Calculated properties

Within DFT-PBEsol, adsorbed atomic H on the (110) surface of NiAl (space group No. 221) (unreconstructed, with the step along [1-11], on the vicinal (5 4 -1) surface with terraces 10.5 Å wide, one H per 9.9 Å of step, with H at the step, bonded to 1 Ni of the step's edge and 1 Ni of the terrace) (remark: converged only to about 0.04 eV) is found to have a work function change relative to the clean surface of -0.05 eV.

Within DFT-PBEsol, the solute Si on the (111) surface of Ir (space group No. 225) (unreconstructed, with the B step (close-packed, with a triangular microfacet), on the vicinal (332) surface with terraces 12.5 Å wide, one Si per 8.1 Å of step, with Si in place of a step-edge Ir atom) (remark: converged only to about 0.04 eV) is found to have a work function change relative to the clean surface of -0.04 eV.

The solute Au on the (111) surface of Cu (space group No. 225) (unreconstructed, with the B step (close-packed, with a triangular microfacet), on the vicinal (332) surface with terraces 11.7 Å wide, one Au per 7.6 Å of step, with Au attached to the step as an adatom) was studied in DFT-PBEsol (remark: converged only to about 0.04 eV), where its work function change relative to the clean surface equals 0.05 eV.